DFT results

WFe5 [P-62m] | SevenNet-0 (machine-learned potential) | bulk modulus: 174 GPa
LiMn3S4F2 [P-3m1] | rVV10 | bulk modulus: 47 GPa
Ti3Ge [Pm-3m] | PET-OMAD-S (machine-learned potential) | bulk modulus: 117 GPa
ZrTi2SiO8 [Cmmm] | GGA-PBEsol | bulk modulus: 230 GPa